First-principles data

* gaseous BFCl, name: chlorofluoroboron: ωB97X-D3(BJ) Hirshfeld charge of the boron atom 0.18 e, Hirshfeld charge of the fluorine atom -0.12 e, Hirshfeld charge of the chlorine atom -0.06 e, integrated spin density on the B atom (Hirshfeld partitioning) 0.78, integrated spin density on the F atom (Hirshfeld partitioning) 0.08, integrated spin density on the Cl atom (Hirshfeld partitioning) 0.14
* gaseous B(O)Me, name: methyloxoboron: ωB97X-D3(BJ) Hirshfeld charge of the boron atom 0.32 e, Hirshfeld charge of the oxygen atom -0.37 e, net Hirshfeld charge on the Me ligand 0.06 e
* gaseous B(O)H, name: hydridooxoboron: ωB97X-D3(BJ) Hirshfeld charge of the boron atom 0.33 e, Hirshfeld charge of the oxygen atom -0.35 e, Hirshfeld charge of the hydrogen atom 0.02 e
* gaseous B(OH)3, name: trihydroxyborane: ωB97X-D3(BJ) Hirshfeld charge of the boron atom 0.31 e, Hirshfeld partial charge of each hydroxide ligand -0.10 e
* gaseous BMe2(OH)⁺, doublet, cation of: hydroxydimethylborane: ωB97X-D3(BJ) Hirshfeld charge of the boron atom 0.35 e, minimum Hirshfeld partial charge on any one CH3 ligand 0.25 e, q_max (Hirshfeld, single CH3 ligand) 0.30 e, q_Hirshfeld(OH) 0.10 e, integrated spin density on the B atom (Hirshfeld partitioning) 0.18, lowest Hirshfeld spin population among the CH3 ligands 0.33
* gaseous B(OiPr)2⁻, singlet, anion of: diisopropoxoboron: ωB97X-D3(BJ) Hirshfeld charge of the boron atom -0.28 e, Hirshfeld charge on each isopropoxo ligand -0.36 e
* gaseous BCl2(PH3)⁻, singlet, anion of: dichloro(phosphine)boron: ωB97X-D3(BJ) Hirshfeld charge of the boron atom -0.03 e, q_Hirshfeld per Cl atom -0.20 e, total Hirshfeld charge q of the PH3 moiety -0.57 e